{"formula": "(110) Be₂PN₃ surface", "sg": "Cc, no. 9", "xc": "r2SCAN", "remark": "may be polar", "surface formation energy [J m⁻²]": 2.67}
{"formula": "(201) ScTiPd₂Sn₂ surface", "sg": "P-4m2, no. 115", "xc": "LDA", "surface formation energy [J m⁻²]": 1.69}
{"formula": "(113) CaPd₂Ga₂ surface", "sg": "P4/nmm, no. 129", "xc": "r2SCAN", "surface formation energy [J m⁻²]": 1.08}
{"formula": "(001) CoAlO₃ surface", "sg": "Pna2₁, no. 33", "case": "spin-restricted", "xc": "r2SCAN", "remark": "may be polar", "surface formation energy [J m⁻²]": 1.63}
{"formula": "(100) MgZn₃As₃ surface", "sg": "Imm2, no. 44", "xc": "r2SCAN", "surface formation energy [J m⁻²]": 0.48}
{"formula": "(100) LaY₃Hf₂Ta₂N₁₀ surface", "sg": "Pm, no. 6", "xc": "r2SCAN", "surface formation energy [J m⁻²]": 1.59}
{"formula": "(20-21) WC-type MoC surface", "xc": "r2SCAN", "surface formation energy [J m⁻²]": 3.42}
{"formula": "(010) SnNbO₄ surface", "sg": "Cm, no. 8", "xc": "r2SCAN", "surface formation energy [J m⁻²]": 0.63}